With rVV10, we obtain for Pb2SSe (Amm2) a cell volume per atom of 28.4 A^3/atom. Calculations on CdPbP2 (R3m, No. 160) with PBEsol yield a cell volume per atom of 26.5 A^3/atom.